HSE06-D3(BJ)//r2SCAN+rVV10 gives the reaction O-H* + GaMe3 → O-GaMe2* + CH4 (GaMe3 = trimethylgallium) at a full inhibitor layer of aniline (bound by aniline + OH* → C6H6N* + H2O; 4.2 per nm²), less one molecule per cell, on amorphous HfO2 film surface with an areal OH density of 6.7/nm² (1.19 nm² cell) (remark: not checked against measurements; one patch of a glass that a learned potential made) an apparent barrier (transition state vs. separated reactants) of -0.19 eV, an activation barrier from the adsorbed state of 0.57 eV, a ΔETS, inhibited minus uninhibited surface, each at its best site of 0.41 eV, a reaction energy before product desorption, relative to the separated reactants of -2.06 eV and an E(separated products) − E(separated reactants) of -1.89 eV.

transition-state theory on r2SCAN+rVV10 gives H2 adsorbed on TiN(111), with a full layer of O in the places of the next N, and H on one O in three, carrying the product of O-H* + Ru(EtCp)2 → O-Ru(EtCp)* + EtCpH (0.93 nm² cell, gas at 10 Pa) (remark: not checked against measurements; the precursor's own reaction is doubtful; the reference surface relaxed to a lower form) a log10 of the equilibrium fractional coverage by the intact molecule at 250 °C, ignoring reactions of -7.3.